Calculated properties

When an O atom (neighbours Ga at 1.88 Å (which has 4 O), Zn at 2.00 Å (4 O), In at 2.15 Å (6 O); 3.93 Å from the defect) at an O vacancy holding two H (charge 0; as two H on metals; the missing O was bonded to 1 Ga and 2 Zn; nearest metals Zn at 1.7 Å, Ga at 2.2 Å, Zn at 2.6 Å, Zn at 3.3 Å and Ga at 3.7 Å) in low-density a-InGaZnO₄ (ρ = 5.53 g/cm³) is calculated with LAK on r²SCAN geometries (remark: such values missed their lab check; a learned potential made the glass; includes a lasting rearrangement of the glass; the sign means little, as η is near 1), the C_Q (e²qQ/h) of ¹⁷O is 3.09 MHz and the asymmetry η_Q of the quadrupole coupling tensor is 0.90.